Calculated properties

With r2SCAN ΔSCF on r2SCAN+rVV10 geometries, we obtain for an I atom (bonded to Hf, and to Ni and Si of the surface) of intact adsorbed HfI4 on clean NiSi(010) surface (indexed in Pnma with b as the shortest axis) (surface coverage 0.89 nm⁻²) (remark: not checked against measurements; the thin slab distorts; the surface is metastable, as it has a lower form; partly dissociated, with a bond stretched by over 18%; at best metastable, as a reacted form is lower) a BE(I 3d5/2) + Φ(adsorbate-free surface) − BE(I 3d5/2, I bonded to Hf in HfI4 gas) of -2.30 eV, an I 3d5/2 BE shift, initial-state part (adsorbate-free surface WF added, reference: I bonded to Hf in gas-phase HfI4) of 0.28 eV and an I 3d5/2 BE shift due to final-state effects, referenced to I bound to Hf in HfI4 vapor (WF of the adsorbate-free surface added to the BE) of -2.58 eV.

With HSE06 ΔSCF on r2SCAN+rVV10 geometries, we obtain for an I atom (in H2ISi; bonded to Si) of reacted SiH2I2 (split into H2ISi (on N) and I (with no bond to the surface)) on Si(100)-(2×1), with one NH2 and one H on each dimer, and every NH2 on the same side of the row (coverage 0.85 per nm²) (remark: not checked against measurements; other products may be lower) an EB(I 3d5/2) − EB(I 3d5/2, I bonded to Si in SiH2I2 gas) of -1.73 eV.

With PBEsol ΔSCF on r2SCAN+rVV10 geometries, we obtain for an I atom (bonded to Hf, and to Hf of the surface; I-Hf 2.95 Å, I-surface Hf 3.03 Å) of intact adsorbed HfI4 on bare (-111) surface of monoclinic HfO2 (surface coverage 0.76 nm⁻²) (remark: not checked against measurements) an EB(I 3d5/2) − EB(I 3d5/2, I bonded to Hf in HfI4 gas) of -1.74 eV.

With PBEsol ΔSCF on r2SCAN+rVV10 geometries, we obtain for an I atom (bonded to H, and to 3 Rh of the surface) of intact adsorbed HI on pristine rhodium (111) substrate (surface coverage 1.01 nm⁻²) (remark: not checked against measurements; at best metastable, as a reacted form is lower) a BE(I 3d5/2) + Φ(adsorbate-free surface) − BE(I 3d5/2, I bonded to H in HI gas) of -1.52 eV.

With PBEsol ΔSCF on r2SCAN+rVV10 geometries, we obtain for an I atom (bonded to Si, and to Si and Co of the surface; one of 2 alike) of intact adsorbed SiI4 on adsorbate-free CoSi2(111) cut to expose an intact Si-Co-Si sandwich layer (surface coverage 0.91 nm⁻²) (remark: not checked against measurements; at best metastable, as a reacted form is lower) a BE(I 3d5/2) + Φ(adsorbate-free surface) − BE(I 3d5/2, I bonded to Si in SiI4 gas) of -1.50 eV.

With r2SCAN ΔSCF on r2SCAN+rVV10 geometries, we obtain for an I atom (bonded to Zn of the surface; accepting an H bond from O; one of 2 alike) of reacted SiH2I2 (split into SiH2 (on O) and 2 × I (on Zn)) on hydroxylated (0001) surface of wurtzite ZnO with 5.6 bridging OH groups per nm² (surface coverage 0.92 nm⁻²) (remark: not checked against measurements; the slab has an unscreened polarization field; other products may be lower) an EB(I 3d5/2) − EB(I 3d5/2, I bonded to Si in SiH2I2 gas) of -4.12 eV, an I 3d5/2 CLS in the initial-state approximation, relative to I bonded to Si in isolated SiH2I2 molecules of -2.63 eV and a final-state component ΔE_final of the I 3d5/2 shift from I bonded to Si in SiH2I2 gas of -1.49 eV.

With PBEsol ΔSCF on r2SCAN+rVV10 geometries, we obtain for an I atom (bonded to In of the surface) of reacted SiH2I2 (split into H2ISi (on In and P) and I (on In)) on clean InP(110) slab (surface coverage 0.68 nm⁻²) (remark: not checked against measurements; other products may be lower) an EB(I 3d5/2) − EB(I 3d5/2, I bonded to Si in SiH2I2 gas) of -2.81 eV.

With HSE06 ΔSCF on r2SCAN+rVV10 geometries, we obtain for an I atom (in I2Si; bonded to Si; one of 2 alike) of the adsorbed product of the step O-H* + O-SiI3* → (O)2SiI2* + HI (earlier: SiI4 binds at O-H and loses I as HI) on a-SiO2 (4.1 OH/nm²) (surface coverage 0.69 nm⁻²) (remark: not checked against measurements; one small patch, and a learned potential made the glass; the surface is metastable, as it has a lower form; the product may have lower forms) an EB(I 3d5/2) − EB(I 3d5/2, I bonded to Si in SiI4 gas) of -0.26 eV.